Calculated properties

PET-OMat-S (machine-learned potential) predicts that Mg<sub>2</sub>PdBi (No. 123) (remark: doubtful: it relaxed to a cell whose proportions differ from the given one's by over 8%) has a formation energy from the elements of -0.39 eV/atom.
HSE predicts that SrIrNiSb2 (P4/nmm) (remark: doubtful: it includes the strain energy of another functional's geometry) has a formation energy from the elements of -0.63 eV/atom.
WC predicts that AuSn (No. 62) (remark: doubtful: it includes the strain energy of another functional's geometry) has a formation energy from the elements of -0.21 eV/atom. In the lab, AuSn (hexagonal, P63/mmc) shows a formation enthalpy of -30.5 kJ/mol (298 K).
SCAN gives MgHgZnS<sub>3</sub> (No. 44) (remark: doubtful: it includes the strain energy of another functional's geometry) a formation energy from the elements of -0.91 eV/atom.
GGA-PBEsol predicts that In4BiP3 (Imma) has a formation energy from the elements of -0.02 eV/atom.
HSE gives Ba<sub>2</sub>SbSnP (No. 11) a formation energy from the elements of -0.92 eV/atom.
r²SCAN predicts that FrOsF<sub>6</sub> (No. 148) has a formation energy from the elements of -2.41 eV/atom.
MS-PBEl predicts that Ga<sub>3</sub>Al<sub>4</sub>N<sub>7</sub> (No. 166) (remark: doubtful: it includes the strain energy of another functional's geometry) has a formation energy from the elements of -0.65 eV/atom.